In4MgSe7 [C2]; HSEsol; enthalpy of formation: -0.77 eV per atom
BaSrMgIrO6 [F-43m]; r2SCAN; cell volume per atom: 12.7 Å³/atom
MoSm6O12 [R-3]; r2SCAN; enthalpy of formation: -3.46 eV per atom
MoVTi3C5 [R3m]; linear response in PBEsol; EPC constant λ: 0.54
Bi3NaS5 [C2/c]; a learned potential, on a structure that the potential relaxed and DFT didn't; MLIP-relaxed volume (no DFT relaxation): 25.75 Å³/atom; MLFF formation energy E_form of the MLFF-optimised structure without DFT re-optimisation: -0.480 eV per atom; machine-learned force field energy above the hull of competing phases (MLFF-optimised geometry, not optimised by DFT): 37 meV/atom
LiSmBi2 [P4/nmm]; r2SCAN; density: 8.82 g/cm³; ΔE vs. competing phases: 17 meV/atom; electronic density of states at the Fermi level N(E_F): 0.29 per eV per atom
Pb2Si3O12Te2 [P2_13]; r2SCAN; modulus of rigidity (G): 48 GPa; Young's modulus: 116 GPa
MnGa2Ge [P42/mnm]; r2SCAN; density: 6.82 g/cm³; ΔE vs. competing phases: 127 meV/atom; cohesive energy E_c: 3.21 eV per atom
thoreaulite (Ta2SnO6); r2SCANh; static relative permittivity: 62.6
Re4PbO12 [Im-3m]; r2SCAN; density: 8.60 g/cm³; ΔE vs. competing phases: 45 meV/atom; cohesive energy E_c: 5.61 eV per atom; electronic density of states at the Fermi level N(E_F): 0.23 per eV per atom
Rb2CdZn4As4 [Cmcm]; r2SCAN; cell volume per atom: 23.1 Å³/atom
Be2Nb2O7 [P-1], temperature: 300; HSE06; κ_L,c (300 K, BTE, HSE06): 9.62 W/m-K
MoHfO4 [C2/m]; r2SCAN+U; modulus of rigidity (G): 101 GPa; Young's modulus: 264 GPa
CaSn2(OH)6 [R-3]; r2SCAN; modulus of rigidity (G): 7 GPa; Young's modulus: 19 GPa
CoGa2S4 [I-4]; r2SCAN; cell volume per atom: 20.7 Å³/atom
Ir2Ru2YbSb12 [C2/m]; r2SCAN; bulk modulus: 106 GPa